PX-phase PTO
functional: hybrid DFT (HSE06)
computed minimum vertical gap between the valence and conduction bands: 3.61 eV
computed electronic band gap Eg with SOC included: 3.56 eV
crystallographic density Dx: 6.80 g/cc
formation energy with respect to competing phases: -18 meV/atom
observed: PbTiO3 (P4mm): density 7.9 g/cm³ (single crystal)

chalcopyrite ZnGeSb₂
functional: HSE06+D3
computed minimum vertical gap between the valence and conduction bands: 0.79 eV
computed electronic band gap Eg with SOC included: 0.50 eV
crystallographic density Dx: 5.81 g/cc
formation energy with respect to competing phases: 35 meV/atom

monoclinic SnV₄O₁₂ (space group #5)
functional: hybrid DFT (HSE06)
computed minimum vertical gap between the valence and conduction bands: 4.34 eV

triclinic Ca₁₂Fe₈HfZr₇Si₄O₄₈ (space group #2)
functional: r2SCAN+U
computed minimum vertical gap between the valence and conduction bands: 3.27 eV
computed electronic band gap Eg with SOC included: 3.25 eV